TaW3Nb (No. 42) | HSE06 hybrid DFT | V/N 16.5 Å³ per atom
YSc4In3N8 (P2/m), neutral In vacancy (site 2 of 2), 32-atom cell, from the pure elements | SevenNet-l3i5 (machine-learned potential) | defect formation enthalpy ΔHf 3.22 eV
La5Ag3 (No. 123) | DFT (PBEsol) | bulk elastic modulus 37 GPa
SrCaTi2O6 (Pmc21), P substituting for O (site 4 of 4), 1 in 24 | r2SCAN meta-GGA | total spin magnetic moment of the cell 1 μB | maximum local spin moment 0.447 μB
gamma2-Mn5Al8 (R3m), Ag substituting for Mn (next to 6 Al and 6 Mn), 1 in 10 | HSE06 hybrid DFT (remark: doubtful) | total spin magnetic moment of the cell 30.39 μB
Hf2Sn(001) surface (No. 139), thickness t = 4.8 Å | vdW-DF-C09 | work function φ 3.07 eV
Co2AsO4Cl (No. 11), Si_{As}, on 1 of 4 sublattice sites | DFT (PBEsol) | ΔE_sub -4.19 eV
Rb9BaCu2Sb4 (No. 1), middle dopant pair | HSE06 hybrid DFT (remark: doubtful: the moment doesn't fit the electron count, so bands are partly filled on this k-mesh) | calculated widest gap in the density of states around EF 0.930 eV | calculated E_LUMO − E_HOMO 0.000 eV | total spin magnetic moment of the cell 1.004 μB | maximum local spin moment 0.137 μB
hexagonal ZnS, Re_{Zn}, on 1 of 24 sublattice sites | SOGGA (remark: doubtful: it includes the strain energy of another functional's geometry) | ΔE_sub 5.12 eV
ZnMoN2 (No. 186) | HSE06 hybrid DFT | calculated direct gap Eg,dir 2.044 eV
NiV2O6 (C2/c), (001) surface, 10.6 Å film | r2SCAN meta-GGA | surface energy per unit area 0.92 J m⁻²
β-FeB4O7, Cu_{Fe}, on 1 of 4 sublattice sites | r2SCAN+rVV10 (remark: doubtful: the run may have ended in a false, metastable or unconverged electronic or spin state) | ΔE_sub 0.76 eV
Pd8In, slab cut parallel to the (110) plane, ≈12-Å-thick layer, film plane {100} in the underlying cubic frame, outermost Pd exchanged for Ni | DFT (PBEsol) | D(E) averaged from about 0.2 eV below to about 0.2 eV above EF 1.424 states/eV per atom | spin polarisation in the vicinity of the Fermi level -59.21 % | maximum local spin moment 0.707 μB
WRu3(100) surface (No. 139), thickness t = 3.8 Å | TM | work function φ 4.67 eV
ZrMo3C2N2(010) surface (No. 12), thickness t = 7.4 Å | PET-OMat-S (machine-learned potential) | surface energy per unit area 2.14 J m⁻²
Sc6P3As2Sb (No. 2), Sr_{Sc} (next to 2 As, 3 P and 1 Sb), on 1 of 18 sublattice sites | r2SCAN meta-GGA | D(E) averaged from about 0.4 eV below to about 0.4 eV above EF 0.159 states/eV per atom